DFT results

Formula; Symmetry; System; Theory; Remark; Result
polar orthorhombic (Pca21) Hf₀.₅Zr₀.₅O₂ with Mg on 6.25% of the cation sites and compensating vacancies on 3.12% of the O sites; -; zero stress, one Hf₁₅Zr₁₅Mg₂O₆₂ special quasirandom structure (SQS); DFT-LDA; not checked against measurements; "polycrystalline bulk modulus in the Hill approximation 218 GPa; modulus of rigidity (Hill average) 98 GPa"
polar orthorhombic (Pca21) HfO₂ with Sr on 3.12% of the cation sites and compensating vacancies on 1.56% of the O sites; -; (001) thin film under +1% epitaxial strain, equal biaxial, one Hf₃₁SrO₆₃ SQS supercell, single-domain, Cartesian 1 along the longest lattice vector of the polar cell, 3 along +P with fluorite as the zero of polarization; r2SCAN+rVV10; not checked against measurements; "piezoelectric modulus e33 -1.68 C/m²; piezoelectric modulus e31 -2.03 C/m²; piezoelectric modulus e32 -1.65 C/m²; piezoelectric modulus e15 -0.39 C/m²; piezoelectric modulus e24 0.47 C/m²"
InGaZnO4; P2/m; Al on Ga's site next to N on O's site, Ga and Zn ordered in rows, charge +2, spin 1/2, on the O site with 2 Ga and 2 Zn at a mean 1.99 Å, about Cs symmetry, nucleus: Ga with 5 O at 1.87 to 2.17 Å, 4.23 Å from the atom with the most spin, mean of 2 alike; DD-PBE0 on HSE06 geometries; the isotropic part lacks core polarization; "gallium-69 contact hyperfine constant -2.30 MHz; Ga-69 dipolar hyperfine constant A_dip (A∥ = A_iso + 2A_dip) 0.20 MHz"
gaseous GeF3; -; name: trifluorogermyl radical; CCSD(T)//ωB97X-D3(BJ); not checked against measurements; "first vertical ionization energy 11.47 eV; adiabatic ionisation potential (AIP) 10.03 eV; vertical electron affinity 3.04 eV; adiabatic electron affinity (EA_a) 3.77 eV; VDE of the anion 4.54 eV"
gas-phase reaction InMe2(iPr-amd) → InMe2 + iPr-amd; -; iPr-amd: N,N'-diisopropylacetamidinato; ωB97M-V//PBE0-D3(BJ); not checked against measurements; "bond dissociation energy at 298 K (as an enthalpy) 365.9 kJ/mol; ΔG (298 K, 1 bar) 306 kJ/mol; ΔG (500 K, 1 bar) 262 kJ/mol; ΔG (700 K, 1 bar) 219 kJ/mol"
the gas-phase ion-pair formation e⁻ + InCl2(NEtMe) → InCl2⁻ + NEtMe⁺ (rearranged) + e⁻; -; -; ωB97M-V//ωB97X-D3(BJ); not checked against measurements; thermodynamic threshold (T = 0 K) 4.26 eV
bare NiAl(110); -; "surface Al atom (bonded to 6 Ni and 4 Al, and to C of the adsorbate; level with the adsorbate-free surface's top heavy atom) beside reacted CF (split into C (on Al and Ni) and F (on Al)), coverage 1.08 per nm²"; r2SCAN+rVV10; other products may be lower; "smallest bond length d(Al–Ni) 2.44 Å; max. Al-Ni bond distance 2.68 Å; shortest Al–Al bond 2.87 Å; upper end of the Al–Al bond-length range 2.96 Å; Al–C(ads) bond length 2.02 Å"
3C-SiC; F4̄3m, #216; substitutional B impurity at the C site, 3C polytype, charge 0, spin 1/2, about C1 symmetry, nucleus: C with 4 Si at 1.88 to 1.90 Å, 3.14 Å from the atom with the most spin; PBEsol on HSE06 geometries; -; "¹³C Fermi contact term a 6.56 MHz; b(¹³C) (where A∥ = a + 2b) 5.06 MHz; Voronoi spin population of the atom 0.047 electrons"